Calculations on a surface Hf atom (bonded to 6 O, and to F of the adsorbate; 1.9 Å below the adsorbate-free surface's top heavy atom) beside intact adsorbed CH2F2 on hydroxylated monoclinic HfO2(-111) surface (2.3 terminal OH/nm², 2.3 bridging OH/nm²) (surface coverage 0.76 nm⁻²) with HSE06 ΔSCF on r²SCAN+rVV10 geometries (remark: its lab check passed, but had no case like this; its calibration, in a metal, may not carry over; less sure for a transition metal in a compound) yield a Hf 4f7/2 core-level binding energy (CLBE, from the surface's pre-adsorption vacuum level, aligned to one measured peak) of 21.56 eV.